Formula	Space group	System	Theory	Remark	Result
In2TeSe4	I4/m	Sn at the In position, defect formation energy minimized over growth conditions	r2SCAN+rVV10 with HSE06 band edges	further charges may be stable	defect formation energy ΔHD,q (q = +1, EF = EV) -0.54 eV; defect formation energy ΔHD,q (q = -1, EF = EV) 2.33 eV
ZnP2N4	R-3	(10-11) surface, ending in ZnN3 over PN, from the bulk band edges	HSE	-	E_vac − E_VBM 7.69 eV